Simulation summary

[SevenNet-0+D3(BJ) (machine-learned potential)] Rb2CaMgF6 [Fm-3m], at 3 GPa: lowest zone-center optical phonon frequency (negative if imaginary) = 70.09 cm-1
[DFT-PBEsol] orthorhombic CsZnCuSe₂ [Cmme]: lowest zone-center optical phonon frequency (negative if imaginary) = -48.10 cm-1, relative permittivity εr (electronic contribution, averaged over directions) = 5.889, orientationally averaged refractive index in the long-wavelength limit = 2.427